When PtAuF6 (C2/c, No. 15) is calculated with DFT (r2SCAN), the Curie temperature is 10 K, the T_MF is 15 K, the Curie-Weiss temperature θ_CW is 15 K, the magnon bandwidth W is 15 meV, the spin-wave stiffness constant D is 28 meV Å² and the micromagnetic exchange constant is 0.09 pJ/m.